First-principles data

When a random O atom in amorphous InGaZnO_x (In/Ga/Zn molar ratio 3/1/1) (in the absence of defects) is calculated with LAK with a full core hole on r2SCAN geometries (remark: such values missed their lab check; a learned potential made the glass), the onset energy of oxygen K-shell absorption (0.25 Mb crossing, 1 eV spectral broadening, calibrated with the measured ZnO peak, average of the 5 atoms with bonds to 2 In and 2 Zn) is 531.66 eV, the mean O K-edge absorption onset over the 9 sites bonded to 3 In (cross-section threshold 0.25 Mb, 1 eV broadening, calibrated to the measured ZnO peak) is 531.19 eV, the onset energy of oxygen K-shell absorption (0.25 Mb crossing, 1 eV spectral broadening, calibrated with the measured ZnO peak, average of the 9 atoms with bonds to 3 In and 1 Ga) is 531.96 eV, the onset energy of oxygen K-shell absorption (0.25 Mb crossing, 1 eV spectral broadening, calibrated with the measured ZnO peak, average of the 5 atoms with bonds to 3 In and 1 Zn) is 531.82 eV, the mean O K-edge absorption onset over the 6 sites bonded to 4 In (cross-section threshold 0.25 Mb, 1 eV broadening, calibrated to the measured ZnO peak) is 531.55 eV and the O K-edge XAS centroid (528–548 eV, 1 eV broadening, calibrated to the measured ZnO peak, averaged over 64 sites) is 538.38 eV.
When an O atom (neighbours Ga at 1.86 Å (which has 4 O), Zn at 1.99 Å (4 O), In at 2.12 Å (6 O), Zn at 2.13 Å (4 O)) in amorphous InGaZnO_x (In/Ga/Zn molar ratio 4/2/3) (non-defective cell, melt-quench realization 6, spectrum broadened by 1 eV, photon energies calibrated using the experimental ZnO peak) is calculated with r2SCAN with a full core hole (remark: such values missed their lab check; a learned potential made the glass), the leading-edge position of the O K-edge XAS at σ_abs = 0.25 Mb is 532.63 eV, the center of mass of the O K-edge XAS spectrum between 528 and 548 eV is 538.35 eV, the O K-edge NEXAFS peak position (1st of 3) is 536.1 eV, the photon energy of O K-edge absorption peak 2 of 3 is 537.8 eV and the O K-edge XANES peak position (peak 3 of 3) is 543.1 eV.
When an O atom (neighbours Ga at 1.90 Å (which has 5 O), In at 2.05 Å (6 O), In at 2.07 Å (6 O)) in amorphous InGaZnO_x (In/Ga/Zn molar ratio 2/1/1) (non-defective cell, melt-quench realization 8, spectrum broadened by 1 eV, photon energies calibrated using the experimental ZnO peak) is calculated with r2SCAN with a full core hole (remark: such values missed their lab check; a learned potential made the glass), the leading-edge position of the O K-edge XAS at σ_abs = 0.25 Mb is 531.87 eV, the center of mass of the O K-edge XAS spectrum between 528 and 548 eV is 538.71 eV, the O K-edge NEXAFS peak position (1st of 2) is 533.7 eV and the photon energy of O K-edge absorption peak 2 of 2 is 538.0 eV.
We ran r2SCAN with half a core hole on an O atom (neighbours Zn at 1.94 Å (which has 4 O), In at 2.15 Å (6 O), Zn at 2.21 Å (5 O), In at 2.23 Å (5 O)) in amorphous In-Zn-O with In:Zn = 2:1 (non-defective cell, melt-quench realization 4, spectrum broadened by 1 eV, photon energies calibrated using the experimental ZnO peak) (remark: such values missed their lab check; a learned potential made the glass) and found that its leading-edge position of the O K-edge XAS at σ_abs = 0.25 Mb is 531.27 eV, its center of mass of the O K-edge XAS spectrum between 528 and 548 eV is 538.48 eV, its O K-edge NEXAFS peak position (1st of 4) is 533.1 eV, its photon energy of O K-edge absorption peak 2 of 4 is 536.2 eV, its O K-edge XANES peak position (peak 3 of 4) is 537.9 eV and its energy position of peak 4 of 4 in the O K-edge X-ray absorption near-edge structure is 542.7 eV.
When an O atom (neighbours Zn at 1.91 Å (which has 4 O), Zn at 1.94 Å (4 O), Zn at 1.97 Å (4 O), Zn at 2.01 Å (5 O)) in amorphous InGaZnO_x (In/Ga/Zn molar ratio 1/3/2) (non-defective cell, melt-quench realization 5, spectrum broadened by 1 eV, photon energies calibrated using the experimental ZnO peak) is calculated with r2SCAN with a full core hole (remark: such values missed their lab check; a learned potential made the glass), the leading-edge position of the O K-edge XAS at σ_abs = 0.25 Mb is 532.12 eV, the center of mass of the O K-edge XAS spectrum between 528 and 548 eV is 539.03 eV, the O K-edge NEXAFS peak position (1st of 4) is 534.8 eV, the photon energy of O K-edge absorption peak 2 of 4 is 536.9 eV, the O K-edge XANES peak position (peak 3 of 4) is 540.4 eV and the energy position of peak 4 of 4 in the O K-edge X-ray absorption near-edge structure is 542.2 eV.
We ran r2SCAN with half a core hole on an O atom (of a hydroxyl; neighbours Zn at 1.91 Å (which has 3 O), Zn at 1.95 Å (4 O); H at 0.968 Å; 0.97 Å from the defect) at interstitial H (charge +1; as a hydroxyl; nearest metals Zn at 2.5 Å, Zn at 2.6 Å, Ga at 3.3 Å, Zn at 3.4 Å and In at 3.4 Å) in low-density amorphous InGaZnO₄ (5.24 g/cm³) (spectrum broadened by 1 eV, photon energies calibrated using the experimental ZnO peak) (remark: such values missed their lab check; a learned potential made the glass; includes a lasting rearrangement of the glass) and found that its leading-edge position of the O K-edge XAS at σ_abs = 0.25 Mb is 533.75 eV, its center of mass of the O K-edge XAS spectrum between 528 and 548 eV is 540.12 eV, its O K-edge NEXAFS peak position (1st of 2) is 537.8 eV and its photon energy of O K-edge absorption peak 2 of 2 is 540.7 eV.
When an O atom (neighbours Ga at 1.85 Å (which has 5 O), Ga at 1.94 Å (5 O), Ga at 1.97 Å (5 O)) in amorphous Ga-Zn-O with Ga:Zn = 2:1 (non-defective cell, melt-quench realization 2, spectrum broadened by 1 eV, photon energies calibrated using the experimental ZnO peak) is calculated with r2SCAN with a full core hole (remark: such values missed their lab check; a learned potential made the glass), the leading-edge position of the O K-edge XAS at σ_abs = 0.25 Mb is 532.49 eV, the center of mass of the O K-edge XAS spectrum between 528 and 548 eV is 538.94 eV, the O K-edge NEXAFS peak position (1st of 3) is 534.0 eV, the photon energy of O K-edge absorption peak 2 of 3 is 539.4 eV and the O K-edge XANES peak position (peak 3 of 3) is 542.6 eV.
We ran r2SCAN with a full core hole on a random O atom in amorphous In-Ga-O with In:Ga = 1:2 (in the absence of defects) (remark: such values missed their lab check; a learned potential made the glass) and found that its onset energy of oxygen K-shell absorption (0.25 Mb crossing, 1 eV spectral broadening, calibrated with the measured ZnO peak, average of the 8 atoms with bonds to 2 In and 2 Ga) is 532.27 eV, its onset energy of oxygen K-shell absorption (0.25 Mb crossing, 1 eV spectral broadening, calibrated with the measured ZnO peak, average of the 4 atoms with bonds to 3 In and 1 Ga) is 532.06 eV, its onset energy of oxygen K-shell absorption (0.25 Mb crossing, 1 eV spectral broadening, calibrated with the measured ZnO peak, average of the 21 atoms with bonds to 1 In and 2 Ga) is 532.44 eV, its O K-edge XAS centroid (528–548 eV, 1 eV broadening, calibrated to the measured ZnO peak, averaged over 64 sites) is 538.67 eV, its lowest O K-edge XAS centroid among 64 sites (528–548 eV window, 1 eV broadening, aligned to the experimental peak of ZnO) is 538.01 eV and its center of gravity of the O K-edge absorption spectrum between 528 and 548 eV (broadened by 1 eV, calibrated against the measured peak of ZnO, highest of 64 sites) is 539.54 eV.
When an O atom (neighbours Ga at 1.86 Å (which has 4 O), Zn at 1.86 Å (4 O), In at 2.18 Å (6 O)) in amorphous InGaZnO_x (In/Ga/Zn molar ratio 3/1/2) (non-defective cell, melt-quench realization 6, spectrum broadened by 1 eV, photon energies calibrated using the experimental ZnO peak) is calculated with r2SCAN with half a core hole (remark: such values missed their lab check; a learned potential made the glass), the leading-edge position of the O K-edge XAS at σ_abs = 0.25 Mb is 531.97 eV, the center of mass of the O K-edge XAS spectrum between 528 and 548 eV is 538.75 eV, the O K-edge NEXAFS peak position (1st of 4) is 534.5 eV, the photon energy of O K-edge absorption peak 2 of 4 is 538.0 eV, the O K-edge XANES peak position (peak 3 of 4) is 540.4 eV and the energy position of peak 4 of 4 in the O K-edge X-ray absorption near-edge structure is 543.3 eV.
When an O atom (neighbours In at 2.12 Å (which has 6 O), In at 2.15 Å (3 O), In at 2.19 Å (6 O); 3.67 Å from the defect) at an O vacancy (charge 0; the missing O was bonded to 4 In; nearest metals In at 1.8 Å, In at 2.1 Å, In at 2.3 Å, In at 2.7 Å and Ga at 3.7 Å) in amorphous In-Ga-O with In:Ga = 2:1 (spectrum broadened by 1 eV, photon energies calibrated using the experimental ZnO peak) is calculated with r2SCAN with half a core hole (remark: such values missed their lab check; a learned potential made the glass), the leading-edge position of the O K-edge XAS at σ_abs = 0.25 Mb is 530.72 eV, the center of mass of the O K-edge XAS spectrum between 528 and 548 eV is 538.11 eV, the O K-edge NEXAFS peak position (1st of 3) is 532.5 eV, the photon energy of O K-edge absorption peak 2 of 3 is 538.4 eV and the O K-edge XANES peak position (peak 3 of 3) is 543.9 eV.
We ran r2SCAN with a full core hole on an O atom (neighbours Zn at 1.94 Å (which has 4 O), Zn at 2.00 Å (3 O), Zn at 2.00 Å (4 O), Zn at 2.13 Å (4 O); 2.59 Å from the defect) at an O vacancy (charge 0; the missing O was bonded to 4 Zn; nearest metals Zn at 1.6 Å, Zn at 1.8 Å, Zn at 1.9 Å, Zn at 2.1 Å and Zn at 3.5 Å) in amorphous In-Zn-O with In:Zn = 1:3 (spectrum broadened by 1 eV, photon energies calibrated using the experimental ZnO peak) (remark: such values missed their lab check; a learned potential made the glass) and found that its leading-edge position of the O K-edge XAS at σ_abs = 0.25 Mb is 531.65 eV, its center of mass of the O K-edge XAS spectrum between 528 and 548 eV is 538.50 eV, its O K-edge NEXAFS peak position (1st of 2) is 534.8 eV and its photon energy of O K-edge absorption peak 2 of 2 is 542.5 eV.
When an O atom (neighbours Ga at 1.86 Å (which has 4 O), In at 2.07 Å (6 O), In at 2.09 Å (6 O); 2.92 Å from the defect) at an O vacancy (charge +2; the missing O was bonded to 4 In; nearest metals In at 2.5 Å, In at 2.6 Å, In at 2.7 Å, In at 2.8 Å and Ga at 2.9 Å) in amorphous In-Ga-O with In:Ga = 3:1 (spectrum broadened by 1 eV, photon energies calibrated using the experimental ZnO peak) is calculated with r2SCAN with a full core hole (remark: such values missed their lab check; a learned potential made the glass), the leading-edge position of the O K-edge XAS at σ_abs = 0.25 Mb is 531.92 eV, the center of mass of the O K-edge XAS spectrum between 528 and 548 eV is 538.76 eV, the O K-edge NEXAFS peak position (1st of 2) is 533.9 eV and the photon energy of O K-edge absorption peak 2 of 2 is 539.3 eV.
When an O atom (neighbours Ga at 1.86 Å (which has 4 O), Zn at 1.99 Å (4 O), In at 2.04 Å (4 O)) in amorphous InGaZnO_x (In/Ga/Zn molar ratio 3/2/1) (non-defective cell, melt-quench realization 5, spectrum broadened by 1 eV, photon energies calibrated using the experimental ZnO peak) is calculated with r2SCAN with half a core hole (remark: such values missed their lab check; a learned potential made the glass), the leading-edge position of the O K-edge XAS at σ_abs = 0.25 Mb is 531.20 eV, the center of mass of the O K-edge XAS spectrum between 528 and 548 eV is 538.97 eV, the O K-edge NEXAFS peak position (1st of 4) is 534.7 eV, the photon energy of O K-edge absorption peak 2 of 4 is 537.7 eV, the O K-edge XANES peak position (peak 3 of 4) is 544.0 eV and the energy position of peak 4 of 4 in the O K-edge X-ray absorption near-edge structure is 546.6 eV.
When an O atom (neighbours Ga at 1.86 Å (which has 4 O), In at 2.10 Å (5 O), In at 2.13 Å (6 O)) in amorphous In-Ga-Zn oxide (In:Ga:Zn = 2:2:1) (defect-free, quenched sample 5, 1 eV broadening, energy scale calibrated to ZnO's measured peak) is calculated with r2SCAN with half a core hole (remark: such values missed their lab check; a learned potential made the glass), the leading-edge position of the O K-edge XAS at σ_abs = 0.25 Mb is 531.48 eV, the center of mass of the O K-edge XAS spectrum between 528 and 548 eV is 538.96 eV, the O K-edge NEXAFS peak position (1st of 3) is 534.7 eV, the photon energy of O K-edge absorption peak 2 of 3 is 537.9 eV and the O K-edge XANES peak position (peak 3 of 3) is 544.8 eV.
When an O atom (neighbours Ga at 1.86 Å (which has 4 O), Ga at 1.93 Å (4 O), Ga at 2.14 Å (5 O), Zn at 2.24 Å (6 O)) in amorphous InGaZnO_x (In/Ga/Zn molar ratio 1/2/1) (non-defective cell, melt-quench realization 7, spectrum broadened by 1 eV, photon energies calibrated using the experimental ZnO peak) is calculated with r2SCAN with a full core hole (remark: such values missed their lab check; a learned potential made the glass), the leading-edge position of the O K-edge XAS at σ_abs = 0.25 Mb is 532.70 eV, the center of mass of the O K-edge XAS spectrum between 528 and 548 eV is 538.52 eV, the O K-edge NEXAFS peak position (1st of 2) is 534.6 eV and the photon energy of O K-edge absorption peak 2 of 2 is 538.0 eV.
We ran r2SCAN with a full core hole on an O atom (neighbours Zn at 1.85 Å (which has 3 O), Ga at 1.96 Å (5 O), Zn at 1.98 Å (4 O), Zn at 2.10 Å (4 O); 3.27 Å from the defect) at an O vacancy (charge 0; the missing O was bonded to 4 Zn; nearest metals Zn at 1.6 Å, Zn at 1.8 Å, Zn at 1.9 Å, Zn at 2.6 Å and Ga at 3.5 Å) in amorphous In-Ga-Zn oxide (In:Ga:Zn = 1:3:6) (1 eV broadening, energy scale calibrated to ZnO's measured peak) (remark: such values missed their lab check; a learned potential made the glass) and found that its leading-edge position of the O K-edge XAS at σ_abs = 0.25 Mb is 532.01 eV, its center of mass of the O K-edge XAS spectrum between 528 and 548 eV is 539.28 eV, its O K-edge NEXAFS peak position (1st of 3) is 534.1 eV, its photon energy of O K-edge absorption peak 2 of 3 is 539.9 eV and its O K-edge XANES peak position (peak 3 of 3) is 544.0 eV.
We ran LAK with a full core hole on r2SCAN geometries on an O atom (neighbours Zn at 1.86 Å (which has 4 O), Zn at 2.00 Å (4 O), Zn at 2.02 Å (5 O), In at 2.09 Å (5 O)) in amorphous In-Zn-O with In:Zn = 1:1 (non-defective cell, melt-quench realization 6, spectrum broadened by 1 eV, photon energies calibrated using the experimental ZnO peak) (remark: such values missed their lab check; a learned potential made the glass) and found that its leading-edge position of the O K-edge XAS at σ_abs = 0.25 Mb is 531.48 eV, its center of mass of the O K-edge XAS spectrum between 528 and 548 eV is 538.79 eV, its O K-edge NEXAFS peak position (1st of 2) is 535.5 eV and its photon energy of O K-edge absorption peak 2 of 2 is 540.0 eV.
We ran r2SCAN with a full core hole on an O atom (neighbours Ga at 1.87 Å (which has 4 O), Ga at 1.89 Å (5 O), Ga at 1.99 Å (5 O)) in amorphous In-Ga-O with In:Ga = 1:5 (non-defective cell, melt-quench realization 5, spectrum broadened by 1 eV, photon energies calibrated using the experimental ZnO peak) (remark: such values missed their lab check; a learned potential made the glass) and found that its leading-edge position of the O K-edge XAS at σ_abs = 0.25 Mb is 532.60 eV, its center of mass of the O K-edge XAS spectrum between 528 and 548 eV is 539.14 eV, its O K-edge NEXAFS peak position (1st of 3) is 534.4 eV, its photon energy of O K-edge absorption peak 2 of 3 is 539.4 eV and its O K-edge XANES peak position (peak 3 of 3) is 545.3 eV.
We ran LAK with a full core hole on r2SCAN geometries on an O atom (of a hydroxyl; neighbours Zn at 1.99 Å (which has 4 O), Zn at 2.09 Å (4 O), Zn at 2.10 Å (4 O); H at 0.968 Å; 0.97 Å from the defect) at interstitial H (charge +1; as a hydroxyl; nearest metals Zn at 2.4 Å, Zn at 2.6 Å, Zn at 2.6 Å, Zn at 3.0 Å and Ga at 3.0 Å) in amorphous Ga-Zn-O with Ga:Zn = 1:5 (spectrum broadened by 1 eV, photon energies calibrated using the experimental ZnO peak) (remark: such values missed their lab check; a learned potential made the glass) and found that its leading-edge position of the O K-edge XAS at σ_abs = 0.25 Mb is 532.90 eV, its center of mass of the O K-edge XAS spectrum between 528 and 548 eV is 539.02 eV and its O K-edge XAS peak position (only peak) is 535.6 eV.
When an O atom (neighbours Zn at 1.89 Å (which has 4 O), Zn at 1.91 Å (4 O), Zn at 2.01 Å (4 O), Zn at 2.03 Å (4 O)) in amorphous Ga-Zn-O with Ga:Zn = 1:1 (non-defective cell, melt-quench realization 3, spectrum broadened by 1 eV, photon energies calibrated using the experimental ZnO peak) is calculated with LAK with a full core hole on r2SCAN geometries (remark: such values missed their lab check; a learned potential made the glass), the leading-edge position of the O K-edge XAS at σ_abs = 0.25 Mb is 531.92 eV, the center of mass of the O K-edge XAS spectrum between 528 and 548 eV is 538.61 eV, the O K-edge NEXAFS peak position (1st of 2) is 534.0 eV and the photon energy of O K-edge absorption peak 2 of 2 is 536.7 eV.
We ran LAK with a full core hole on r2SCAN geometries on the mean spectrum of 8 random O atoms in amorphous InGaZnO_x (In/Ga/Zn molar ratio 2/1/2) (non-defective cell, melt-quench realization 6, spectrum broadened by 1 eV, photon energies calibrated using the experimental ZnO peak) (remark: such values missed their lab check; a learned potential made the glass) and found that its leading-edge position of the O K-edge XAS at σ_abs = 0.25 Mb is 531.60 eV, its center of mass of the O K-edge XAS spectrum between 528 and 548 eV is 538.47 eV, its O K-edge NEXAFS peak position (1st of 2) is 534.3 eV and its photon energy of O K-edge absorption peak 2 of 2 is 538.2 eV.
We ran LAK with a full core hole on r2SCAN geometries on an O atom (neighbours Ga at 1.87 Å (which has 5 O), Ga at 1.92 Å (5 O), Ga at 2.06 Å (5 O), Ga at 2.14 Å (5 O)) in amorphous InGaZnO_x (In/Ga/Zn molar ratio 2/3/1) (non-defective cell, melt-quench realization 3, spectrum broadened by 1 eV, photon energies calibrated using the experimental ZnO peak) (remark: such values missed their lab check; a learned potential made the glass) and found that its leading-edge position of the O K-edge XAS at σ_abs = 0.25 Mb is 533.35 eV, its center of mass of the O K-edge XAS spectrum between 528 and 548 eV is 539.14 eV, its O K-edge NEXAFS peak position (1st of 3) is 535.3 eV, its photon energy of O K-edge absorption peak 2 of 3 is 538.2 eV and its O K-edge XANES peak position (peak 3 of 3) is 541.4 eV.
When an O atom (neighbours Ga at 1.85 Å (which has 4 O), Ga at 1.86 Å (5 O), Zn at 1.91 Å (4 O)) in amorphous InGaZnO_x (In/Ga/Zn molar ratio 2/1/3) (non-defective cell, melt-quench realization 1, spectrum broadened by 1 eV, photon energies calibrated using the experimental ZnO peak) is calculated with r2SCAN with a full core hole (remark: such values missed their lab check; a learned potential made the glass), the leading-edge position of the O K-edge XAS at σ_abs = 0.25 Mb is 532.72 eV, the center of mass of the O K-edge XAS spectrum between 528 and 548 eV is 539.04 eV, the O K-edge NEXAFS peak position (1st of 4) is 534.8 eV, the photon energy of O K-edge absorption peak 2 of 4 is 538.1 eV, the O K-edge XANES peak position (peak 3 of 4) is 540.2 eV and the energy position of peak 4 of 4 in the O K-edge X-ray absorption near-edge structure is 543.5 eV.
We ran r2SCAN with a full core hole on an O atom (neighbours Zn at 1.92 Å (which has 4 O), Zn at 1.93 Å (4 O), Zn at 2.02 Å (3 O), Zn at 2.06 Å (5 O); 3.53 Å from the defect) at an O vacancy (charge 0; the missing O was bonded to 1 Ga and 3 Zn; nearest metals Zn at 1.7 Å, Zn at 1.8 Å, Zn at 1.9 Å, Ga at 3.0 Å and Zn at 3.2 Å) in amorphous Ga-Zn-O with Ga:Zn = 1:2 (spectrum broadened by 1 eV, photon energies calibrated using the experimental ZnO peak) (remark: such values missed their lab check; a learned potential made the glass; includes a lasting rearrangement of the glass) and found that its leading-edge position of the O K-edge XAS at σ_abs = 0.25 Mb is 531.85 eV, its center of mass of the O K-edge XAS spectrum between 528 and 548 eV is 538.67 eV, its O K-edge NEXAFS peak position (1st of 2) is 537.3 eV and its photon energy of O K-edge absorption peak 2 of 2 is 545.8 eV.